silicon, Fe interstitial (Fe_i), charge +1, spin 3/2, about C3v symmetry, nucleus: Si with 4 Si at 2.35 to 2.36 Å, 4.53 Å from the atom with the most spin, mean of 3 alike by r2SCAN on HSE06 geometries => net spin on the atom (in its Voronoi cell) 0.005 electrons